First-principles data

antifluorite Rb2S (#225) (+0.75% uniaxial strain along [001]) was studied in DFT (PBEsol), where its longitudinal speed of sound in a polycrystal equals 3.096 km/s, its transverse speed of sound in a polycrystal equals 1.637 km/s and its elastic Debye temperature equals 163.0 K.